DFT results

| formula | case | functional | remark | result |
|---|---|---|---|---|
| solid Al(C9H18NO)(C7H13N)H2 (C9H18NO has SMILES CC1(C)CCCC(C)(C)N1[O-], C7H13N has SMILES C1CN2CCC1CC2) | P21/m phase, molecular solid, 2 formula units in each primitive cell | rev-vdW-DF2 | this method missed its lab check on differences between like compounds; this functional's sublimation energies depend on the pseudopotentials | static sublimation energy (no vibrations) 133.4 kJ/mol; sublimation enthalpy at 298 K (estimated as the static energy minus 2RT) 128.5 kJ/mol; energy to separate the crystal into unrelaxed molecules 137.2 kJ/mol; energy change of a free molecule on relaxing from its shape in the crystal -3.8 kJ/mol |
| sublimation 1/2 Al2(dmap)2(Me)4(s) → AlC7H18NO(g) | molecular crystal (hypothetical), prototype: In analogue, space group: P21/c, f.u. per primitive cell: 4, disorder: approximated by an ordered model | rev-vdW-DF2 | this method missed its lab check on differences between like compounds; this functional's sublimation energies depend on the pseudopotentials | static sublimation energy (no vibrations) 123.0 kJ/mol; sublimation enthalpy at 298 K (estimated as the static energy minus 2RT) 118.1 kJ/mol |
| solid Zr(C13H21)(Me)3 (C13H21 has SMILES CC(C)(C)c1cc[c-](C(C)(C)C)c1) | molecular crystal, space group P21/c, 4 formula units per primitive cell, hypothetical packing copied from the Hf analogue | rev-vdW-DF2 | this method missed its lab check on differences between like compounds; this functional's sublimation energies depend on the pseudopotentials | static sublimation energy (no vibrations) 101.6 kJ/mol; sublimation enthalpy at 298 K (estimated as the static energy minus 2RT) 96.7 kJ/mol; energy to separate the crystal into unrelaxed molecules 107.3 kJ/mol; energy change of a free molecule on relaxing from its shape in the crystal -5.7 kJ/mol |
| crystalline Fe2(CO)6(S2) | P-1 phase, molecular solid, 2 formula units in each primitive cell | rev-vdW-DF2 | this method missed its lab check on differences between like compounds; this functional's sublimation energies depend on the pseudopotentials | static sublimation energy (no vibrations) 86.9 kJ/mol; sublimation enthalpy at 298 K 82.1 kJ/mol; energy to separate the crystal into unrelaxed molecules 87.9 kJ/mol; energy change of a free molecule on relaxing from its shape in the crystal -1.0 kJ/mol |
| sublimation 1/2 Zr2(NMe2)8(s) → ZrC8H24N4(g) | C2/c molecular solid, 2 f.u. in each primitive cell, hypothetical packing borrowed from the analogous hafnium compound | PBE0-D4//rev-vdW-DF2 | the same calculation in rev-vdW-DF2 missed its lab check on differences between like compounds | static sublimation energy (no vibrations) 79.9 kJ/mol; sublimation enthalpy at 298 K 73.8 kJ/mol |
| sublimation Ir2(cod)2(OEt)2(s) → Ir2(cod)2(OEt)2(g) | P2/c phase, molecular solid, 2 formula units in each primitive cell | r2SCAN+rVV10//rev-vdW-DF2 | the same calculation in rev-vdW-DF2 missed its lab check on differences between like compounds | static sublimation energy (no vibrations) 159.9 kJ/mol; sublimation enthalpy at 298 K (estimated as the static energy minus 2RT) 155.0 kJ/mol |
| solid Al(C17H30N3)(Me)2 (C17H30N3 has SMILES C1CCC(N=C([N-]C2CCCCC2)N2CCCC2)CC1) | molecular crystal, space group Pbcn, 4 formula units per primitive cell | r2SCAN-D4//rev-vdW-DF2 | the same calculation in rev-vdW-DF2 missed its lab check on differences between like compounds | static sublimation energy (no vibrations) 126.4 kJ/mol; sublimation enthalpy at 298 K (estimated as the static energy minus 2RT) 121.4 kJ/mol; D4 dispersion part of the static sublimation energy 87.5 kJ/mol |
| solid Mo(C5H15N2Si)(NtBu)2Br (C5H15N2Si has SMILES CN(C)[N-][Si](C)(C)C) | molecular crystal (hypothetical), prototype: W analogue, space group: P21/c, f.u. per primitive cell: 4, disorder: approximated by an ordered model | r2SCAN-D4//rev-vdW-DF2 | the same calculation in rev-vdW-DF2 missed its lab check on differences between like compounds | static sublimation energy (no vibrations) 102.2 kJ/mol; sublimation enthalpy at 298 K (estimated as the static energy minus 2RT) 97.3 kJ/mol; D4 dispersion part of the static sublimation energy 68.9 kJ/mol |
| solid Zn(C7H9N)2(C5H9OS)2 (C7H9N has SMILES Cc1cncc(C)c1, C5H9OS has SMILES CC(C)(C)C(=O)[S-]) | molecular crystal, space group P-1, 2 formula units per primitive cell, an ordered model of a disordered crystal | r2SCAN-D4//rev-vdW-DF2 | the same calculation in rev-vdW-DF2 missed its lab check on differences between like compounds | static sublimation energy (no vibrations) 175.9 kJ/mol; sublimation enthalpy at 298 K (estimated as the static energy minus 2RT) 171.0 kJ/mol; D4 dispersion part of the static sublimation energy 109.2 kJ/mol |
| sublimation Zn2(S2CNEt2)4(s) → Zn2(S2CNEt2)4(g) | P21/c phase, molecular solid, 2 formula units in each primitive cell | rev-vdW-DF2 | this method missed its lab check on differences between like compounds; this functional's sublimation energies depend on the pseudopotentials | static sublimation energy (no vibrations) 255.7 kJ/mol; sublimation enthalpy at 298 K 251.5 kJ/mol; energy to separate the crystal into unrelaxed molecules 268.8 kJ/mol; energy change of a free molecule on relaxing from its shape in the crystal -13.1 kJ/mol |
| process 2 ZrF4(cr) → Zr2F8(g) | framework structure, space group P42/m, 8 formula units per primitive cell | PBE0-D4//rev-vdW-DF2 | the same calculation in rev-vdW-DF2 missed its lab check on differences between like compounds | static sublimation energy (no vibrations) 324.3 kJ/mol; sublimation enthalpy at 298 K 320.3 kJ/mol |
| the sublimation Ga2(C7H17N2)2H4(s) → Ga2(C7H17N2)2H4(g) (C7H17N2 has SMILES CN(C)CC(C)(C)C[NH-]) | molecular crystal, space group P21/c, 2 formula units per primitive cell | rev-vdW-DF2 | this method missed its lab check on differences between like compounds; this functional's sublimation energies depend on the pseudopotentials | static sublimation energy (no vibrations) 134.4 kJ/mol; sublimation enthalpy at 298 K (estimated as the static energy minus 2RT) 129.4 kJ/mol; energy to separate the crystal into unrelaxed molecules 139.7 kJ/mol; energy change of a free molecule on relaxing from its shape in the crystal -5.4 kJ/mol |
| crystalline Si2I6 | R-3 molecular crystal with 1 formula unit in the primitive unit cell | r2SCAN+rVV10//rev-vdW-DF2 | the same calculation in rev-vdW-DF2 missed its lab check on differences between like compounds | static sublimation energy (no vibrations) 105.9 kJ/mol; sublimation enthalpy at 298 K 101.0 kJ/mol |
| sublimation Cu2(C15H28N3)2(s) → Cu2(C15H28N3)2(g) (C15H28N3 has SMILES CN(C)C(=NC1CCCCC1)[N-]C1CCCCC1) | P-1 phase, molecular solid, 2 formula units in each primitive cell | r2SCAN+rVV10//rev-vdW-DF2 | the same calculation in rev-vdW-DF2 missed its lab check on differences between like compounds | static sublimation energy (no vibrations) 199.3 kJ/mol; sublimation enthalpy at 298 K (estimated as the static energy minus 2RT) 194.3 kJ/mol |
| crystalline Ti(C10H19BN)Cl3 | P21/c phase, molecular solid, 4 formula units in each primitive cell | r2SCAN-D4//rev-vdW-DF2 | the same calculation in rev-vdW-DF2 missed its lab check on differences between like compounds | static sublimation energy (no vibrations) 102.6 kJ/mol; sublimation enthalpy at 298 K (estimated as the static energy minus 2RT) 97.6 kJ/mol; D4 dispersion part of the static sublimation energy 60.2 kJ/mol |
| crystalline FeRu2(CO)12 | molecular crystal, space group Aea2, 4 formula units per primitive cell | rev-vdW-DF2 | this method missed its lab check on differences between like compounds; this functional's sublimation energies depend on the pseudopotentials | static sublimation energy (no vibrations) 105.5 kJ/mol; sublimation enthalpy at 298 K (estimated as the static energy minus 2RT) 100.6 kJ/mol; energy to separate the crystal into unrelaxed molecules 110.7 kJ/mol; energy change of a free molecule on relaxing from its shape in the crystal -5.2 kJ/mol |